Calculated properties

With PBEsol+D3(BJ), we obtain for the (100) surface of CeTeCl (P4/nmm) (4.4 Å film) (remark: doubtful) a work function φ of 4.32 eV.
Calculations on the (100) surface of Sr2Ca2SbBiO (I4mm) (11.9 Å film) with PBEsol yield a work function φ of 3.16 eV.
With PBEsol, we obtain for Ag₂AuIn (11-20) (P3m1) (7.5 Å thick) a work function φ of 4.33 eV.
With HSE03+SOC, we obtain for Zr₂MoAu (110) (P4/mmm) (4.8 Å thick) a work function φ of 3.97 eV.
Calculations on TiBi₂ (101) (I4/mcm) (11.2 Å thick) with optB86b-vdW yield a work function φ of 4.21 eV.
Calculations on a (110) film of WIr₂Ga (~10 Å thick, outermost Ga replaced by Sn) with HSE06 yield a work function φ of 4.49 eV.
With HSE12s, we obtain for IrCo₄Ni₃ (11-20) (P3m1) (3.8 Å thick) a work function φ of 4.10 eV.
Calculations on MgYPd (10-10) (P-62m) (12.8 Å thick) with PBEsol yield a work function φ of 3.16 eV.
With r²SCAN, we obtain for Pd₇AlGe₂ (100) (I4/mmm) (8.0 Å thick) a work function φ of 4.69 eV.
Calculations on BaPdSn (001) (P2₁3) (10.6 Å thick) with r2SCAN+SOC yield a work function φ of 3.24 eV.
With PBEsol, we obtain for ScRuCoP₂ (100) (I-4m2) (3.8 Å thick) a work function φ of 4.51 eV.
With PBEsol, we obtain for a neutral vacancy on the sulfur sublattice (V_S) in a sheet of Hf₃S₂SeTe₃ (36-atom supercell) (remark: doubtful) a work function φ of 4.47 eV.
Calculations on antimony incorporated on the selenium sublattice (Sb_Se) (site 7 of 7) in a sheet of ordered SnS₀.₂₅Se₁.₇₅ (site fraction 1/21) with r²SCAN yield a work function φ of 5.94 eV.
With PBEsol, we obtain for TiPt₈ (100) (I4/mmm) (12.4 Å thick) a work function φ of 5.35 eV.
With PBEsol, we obtain for Fe₂CoNi₃ (11-20) (P-3m1) (4.9 Å thick) a work function φ of 4.44 eV.
Calculations on a (10-10) film of Ba₂LaAg₆ (~7 Å slab cut parallel to {11-20} of the hexagonal parent structure, with Hg occupying the outermost Ag sites) with HISS yield a work function φ of 3.19 eV.
Calculations on Au₃Cu (11-20) (R-3m) (8.5 Å thick) with r²SCAN yield a work function φ of 4.90 eV.
Calculations on MnHgSe₂ (11-20) (R-3m) (5.0 Å thick) with PBEsol yield a work function φ of 4.98 eV.
With vdW-DF-C09, we obtain for MnFe₂Co (11-20) (P-6m2) (7.3 Å thick) (remark: doubtful) a work function φ of 3.95 eV.
Calculations on Sr₂Ni₃ (100) (Immm) (4.2 Å thick) with MGGAC yield a work function φ of 2.71 eV.
Calculations on Pt₆Cu₅As (001) (Immm) (5.9 Å thick) with HSE06 yield a work function φ of 5.18 eV.
With SCAN+rVV10, we obtain for In₂Te (100) (Cmcm) (8.7 Å thick) (remark: doubtful) a work function φ of 4.28 eV.
Calculations on a (110) film of MgTi₂Mo (about 9 Å thick, orientation given in the ordered crystal's axes, with cadmium in place of the outermost magnesium) with MGGAC yield a work function φ of 4.50 eV.
Calculations on the (10-10) surface of Sc4Ag2InAl (R-3m) (4.2 Å film) with r²SCAN yield a work function φ of 3.58 eV.